First-principles data

Crystal & Case & Functional & Remark & Result \\
\hline
reaction Rh(MeCp)(chd)* → Rh(cyclo[CH2CHCHCHCHCH])(MeCp)* + H* on Rh(111) precovered with 7.6 O per nm² & 1.57 nm² cell, chd: 1,3-cyclohexadiene & harmonic transition-state theory on rev-vdW-DF2 & this method missed its lab check on clean surfaces' barriers; includes a transfer of charge that depends on the cell, and is probably overstated; the layer has a lower arrangement that the search missed; the layer rearranges into a higher form than its reference, and a lower one may exist; the search may have missed a lower arrangement of the layer; may be too fast, as any rise to the separated fragments isn't counted & 200 °C forward rate constant, log10(k/s⁻¹) 7.2; 300 °C forward rate constant, log10(k/s⁻¹) 8.1; 400 °C forward rate constant, log10(k/s⁻¹) 8.7 \\
MoO$_2$F$_2$* + Zn* → MoO$_2$F* + ZnF* over Mo(110) at an Zn precoverage of 14.3 per nm² & surface cell area 1.12 nm² & harmonic transition-state theory on rev-vdW-DF2 & this method missed its lab check on clean surfaces' barriers; the barrier may be too low, as DFT didn't follow the whole path; only an estimate, as no saddle converged; may be too fast, as any rise to the separated fragments isn't counted & log10 of the site-normalized forward rate constant in s⁻¹ at unit coverages, 200 °C 9.0; log10 of the site-normalized forward rate constant in s⁻¹ at unit coverages, 300 °C 9.6; log10 of the site-normalized forward rate constant in s⁻¹ at unit coverages, 400 °C 10.0 \\
the reaction IrCp(CO)2* + O* → Ir(CO)2* + cyclo[CH(O)CHCHCHCH]* on Ir(111) precovered with 7.4 O per nm² & 1.61 nm² cell & harmonic transition-state theory on rev-vdW-DF2 & this method missed its lab check on clean surfaces' barriers; the barrier may be far too high, as the path may not begin at the reactant's lowest pose; the barrier may be too low, as DFT didn't follow the whole path; a lower path may have been missed; DFT didn't follow the whole path; may be too fast, as any rise to the separated fragments isn't counted & log10 of the site-normalized forward rate constant in s⁻¹ at unit coverages, 200 °C -14.5; log10 of the site-normalized forward rate constant in s⁻¹ at unit coverages, 300 °C -9.7; log10 of the site-normalized forward rate constant in s⁻¹ at unit coverages, 400 °C -6.3 \\
reaction Ru(cod)(CO)3* → Ru(cyclo[CCH2CH2CHCHCH2CH2CH])(CO)3* + H* on Ru(0001) precovered with 7.5 CO per nm² & 1.59 nm² cell, cod: 1,5-cyclooctadiene & harmonic transition-state theory on r2SCAN+rVV10//rev-vdW-DF2 & the same calculation in rev-vdW-DF2 missed its lab check on clean surfaces' barriers; a ligand is bound by another atom than usual; may be too fast, as any rise to the separated fragments isn't counted & 200 °C forward rate constant, log10(k/s⁻¹) 8.4; 300 °C forward rate constant, log10(k/s⁻¹) 9.1; 400 °C forward rate constant, log10(k/s⁻¹) 9.6 \\
surface step NH* + O* → OH* + N* over Hf/N-terminated HfN(100) & - & harmonic transition-state theory on rev-vdW-DF2 & this method missed its lab check on barriers & log10 of the site-normalized forward rate constant in s⁻¹ at unit coverages, 200 °C 3.2; log10 of the site-normalized forward rate constant in s⁻¹ at unit coverages, 300 °C 4.7; log10 of the site-normalized forward rate constant in s⁻¹ at unit coverages, 400 °C 5.7; log10 of the reverse rate constant in s⁻¹ at 300 °C, per site at unit coverages 11.1 \\
reaction OH* → H* + O* on Al/Cu-terminated θ-CuAl2(101) & - & harmonic transition-state theory on optB88-vdW//rev-vdW-DF2 & the same calculation in rev-vdW-DF2 missed its lab check on barriers & 200 °C forward rate constant, log10(k/s⁻¹) 6.1; 300 °C forward rate constant, log10(k/s⁻¹) 7.3; 400 °C forward rate constant, log10(k/s⁻¹) 8.1; log10 of the reverse rate constant in s⁻¹ at 300 °C, per site at unit coverages -0.4 \\
the reaction Ni(tmeda)Cl2* + AlH3* → Ni(tmeda)Cl* + AlH3Cl* on Al-terminated NiAl(100) & tmeda: tetramethylethylenediamine & harmonic transition-state theory on rev-vdW-DF2 & this method missed its lab check on barriers & log10 of the site-normalized forward rate constant in s⁻¹ at unit coverages, 200 °C 7.4; log10 of the site-normalized forward rate constant in s⁻¹ at unit coverages, 300 °C 8.5; log10 of the site-normalized forward rate constant in s⁻¹ at unit coverages, 400 °C 9.2; log10 of the reverse rate constant in s⁻¹ at 300 °C, per site at unit coverages 7.0 \\
*SiBr$_3$ → *SiBr$_2$ + *Br on Mo$_5$Si$_3$(110) (Si-terminated) & - & harmonic transition-state theory on rev-vdW-DF2 & this method missed its lab check on barriers; further bonds break past the saddle & 200 °C forward rate constant, log10(k/s⁻¹) 11.3; 300 °C forward rate constant, log10(k/s⁻¹) 11.5; 400 °C forward rate constant, log10(k/s⁻¹) 11.7; log10 of the reverse rate constant in s⁻¹ at 300 °C, per site at unit coverages 2.8 \\
the reaction Ti(CH3CH(CH2)CH3)CpCl2* + H* → TiCpCl2* + CH3CH(CH3)CH3* on Al-terminated Al3Ti(110) & - & harmonic transition-state theory on optB88-vdW//rev-vdW-DF2 & the same calculation in rev-vdW-DF2 missed its lab check on barriers; an adsorbate's ring lies on the surface, and has nearly left its metal & log10 of the site-normalized forward rate constant in s⁻¹ at unit coverages, 200 °C 5.1; log10 of the site-normalized forward rate constant in s⁻¹ at unit coverages, 300 °C 6.5; log10 of the site-normalized forward rate constant in s⁻¹ at unit coverages, 400 °C 7.5 \\
SiH$_3$F* dissociation to SiH$_2$F* and H* on NiSi(010) with mixed Ni/Si termination (indexed with b < a < c) & - & harmonic transition-state theory on r2SCAN+rVV10//rev-vdW-DF2 & the same calculation in rev-vdW-DF2 missed its lab check on barriers; the barrier may be too low, as DFT didn't follow the whole path & 200 °C forward rate constant, log10(k/s⁻¹) 11.5; 300 °C forward rate constant, log10(k/s⁻¹) 11.8; 400 °C forward rate constant, log10(k/s⁻¹) 12.1; log10 of the reaction probability per gas-surface collision at 300 °C 0.0 \\
NH$_3$(ads) → NH$_2$(ads) + H(ads) over Si-precovered (10.3 per nm²) Ru/Si-terminated RuSi(110) of the CsCl type & surface cell area 0.97 nm² & harmonic transition-state theory on r2SCAN+rVV10//rev-vdW-DF2 & the same calculation in rev-vdW-DF2 missed its lab check on clean surfaces' barriers & 200 °C forward rate constant, log10(k/s⁻¹) 11.1; 300 °C forward rate constant, log10(k/s⁻¹) 11.4; 400 °C forward rate constant, log10(k/s⁻¹) 11.6; log10 of the reverse rate constant in s⁻¹ at 300 °C, per site at unit coverages 6.2; log10 of the reaction probability per gas-surface collision at 300 °C 0.0 \\
Ru(cyclo[CH$_2$CHCHCHCHCH])(C$_6$H$_6$)* → Ru(C$_6$H$_6$)* + cyclo[CH$_2$CHCHCHCHCH]* on the Al/Ru-terminated RuAl(110) surface & - & harmonic transition-state theory on r2SCAN+rVV10//rev-vdW-DF2 & the same calculation in rev-vdW-DF2 missed its lab check on barriers; an adsorbate's ring lies on the surface, and has nearly left its metal; the slab's lower magnetic state isn't used & 200 °C forward rate constant, log10(k/s⁻¹) 6.4; 300 °C forward rate constant, log10(k/s⁻¹) 7.6; 400 °C forward rate constant, log10(k/s⁻¹) 8.4 \\
MoO$_2$Cl$_2$* + SiI$_3$* → MoO$_2$Cl* + SiClI$_3$* on Si-terminated h-MoSi$_2$(10-11) & - & harmonic transition-state theory on r2SCAN+rVV10//rev-vdW-DF2 & the same calculation in rev-vdW-DF2 missed its lab check on barriers; the surface itself rearranges; an adsorbate has partly split; a lower path, on which other bonds change too, may exist & log10 of the site-normalized forward rate constant in s⁻¹ at unit coverages, 200 °C -14.7; log10 of the site-normalized forward rate constant in s⁻¹ at unit coverages, 300 °C -9.8; log10 of the site-normalized forward rate constant in s⁻¹ at unit coverages, 400 °C -6.4 \\
reaction Co(iPr-amd)2* → Co(CH3CH(CH3)NC(CH2)NCH(CH3)CH3)(iPr-amd)* + H* on Si-terminated CoSi2(111) precovered with 16.1 Si per nm² & 1.49 nm² cell, iPr-amd: N,N'-diisopropylacetamidinate & harmonic transition-state theory on optB88-vdW//rev-vdW-DF2 & the same calculation in rev-vdW-DF2 missed its lab check on clean surfaces' barriers; may be too fast, as any rise to the separated fragments isn't counted & 200 °C forward rate constant, log10(k/s⁻¹) 2.8; 300 °C forward rate constant, log10(k/s⁻¹) 4.7; 400 °C forward rate constant, log10(k/s⁻¹) 6.0; log10 of the reaction probability per gas-surface collision at 300 °C -0.2 \\
reaction Al(EtCp)(CH3)2* → Al(EtCp)(CH3)* + CH3* on Al/Ir-terminated IrAl(110) & - & harmonic transition-state theory on r2SCAN+rVV10//rev-vdW-DF2 & the same calculation in rev-vdW-DF2 missed its lab check on barriers; an adsorbate's ring lies on the surface, and has nearly left its metal & 200 °C forward rate constant, log10(k/s⁻¹) 10.7; 300 °C forward rate constant, log10(k/s⁻¹) 11.1; 400 °C forward rate constant, log10(k/s⁻¹) 11.3; log10 of the reverse rate constant in s⁻¹ at 300 °C, per site at unit coverages 7.4 \\
the reaction NH2NH* → NH2* + NH* on Ni(111) & - & harmonic transition-state theory on r2SCAN+rVV10//rev-vdW-DF2 & the same calculation in rev-vdW-DF2 missed its lab check on barriers & 200 °C forward rate constant, log10(k/s⁻¹) 6.1; 300 °C forward rate constant, log10(k/s⁻¹) 7.4; 400 °C forward rate constant, log10(k/s⁻¹) 8.4; log10 of the reverse rate constant in s⁻¹ at 300 °C, per site at unit coverages -4.7 \\
surface reaction Si$_2$Cl$_6$* → SiCl$_2$SiCl$_3$* + Cl* on silicon-terminated Mo$_3$Si(110) precovered with 3.0 CO/nm² & surface cell area 1.35 nm² & harmonic transition-state theory on RPBE//rev-vdW-DF2 & DFT didn't follow the whole path; may be too fast, as any rise to the separated fragments isn't counted; the reactant is unbound in this method, so this means little & 200 °C forward rate constant, log10(k/s⁻¹) 3.7; 300 °C forward rate constant, log10(k/s⁻¹) 5.1; 400 °C forward rate constant, log10(k/s⁻¹) 6.0 \\
reaction TiCpCl3* → TiCl3* + (Cp)* on Al-terminated γ-TiAl(110) precovered with 7.3 Cl per nm² & surface cell area 1.37 nm² & harmonic transition-state theory on r2SCAN+rVV10//rev-vdW-DF2 & the same calculation in rev-vdW-DF2 missed its lab check on clean surfaces' barriers; the surface itself rearranges; the energy of spin polarization is rev-vdW-DF2's; the layer rearranges into a lower form than its reference; the program warned about an electronic state; counts from the reactant's rearranged layer; the search may have missed a lower arrangement of the layer; may include a further rebuilding of the surface; the layer is metastable; a lower path may have been missed; only an estimate, as no saddle converged; the slab's lower magnetic state isn't used; may be too fast, as any rise to the separated fragments isn't counted & 200 °C forward rate constant, log10(k/s⁻¹) -13.7; 300 °C forward rate constant, log10(k/s⁻¹) -9.1; 400 °C forward rate constant, log10(k/s⁻¹) -5.8 \\
Pt(acac)2(ads) + O(ads) → Pt(acac)(ads) + CH$_3$C(O)$_2$CHC(CH$_3$)O(ads) on Pt(111) & acac: acetylacetonate & harmonic transition-state theory on rev-vdW-DF2 & this method missed its lab check on barriers; the saddle is only one stage's, and another may be higher; DFT didn't follow the whole path & log10 of the site-normalized forward rate constant in s⁻¹ at unit coverages, 200 °C -4.9; log10 of the site-normalized forward rate constant in s⁻¹ at unit coverages, 300 °C -2.0; log10 of the site-normalized forward rate constant in s⁻¹ at unit coverages, 400 °C 0.0; log10 of the reverse rate constant in s⁻¹ at 300 °C, per site at unit coverages 2.8 \\